Task: estimate the RPBE on rescaled r²SCAN geometries result for a freestanding 1.21 nm (110) film of nickel monoaluminide (#221) (6 atomic layers thick, top surface covered by an ordered chlorine overlayer at 8.6 atoms nm⁻²) (remark: not checked against measurements; the adsorbed atoms are so close that they probably repel and overlap).
Answer: energy of adsorption per chlorine atom from 1/2 Cl2, negative when bound, neglecting zero-point vibrations -1.33 eV

Task: estimate the HSE06 ΔSCF on r²SCAN+rVV10 geometries result for a C atom (in C2H6N; bonded to 3 H and N; one of 2 alike) of reacted Ta(NMe2)5 (split into C8H24N4Ta (on O) and C2H6N (on Si)) on SiO2 (amorphous, dried, strained and exposed Si, free OH: 1.4/nm²) (adsorbate coverage of 0.69 per nm²) (remark: its lab check passed, but had no case like this; one small patch, and a learned potential made the glass; the surface is metastable, as it has a lower form; other products may be lower).
Answer: C 1s BE (vs. E_vac of the adsorbate-free surface, one-point calibration to experiment) 291.61 eV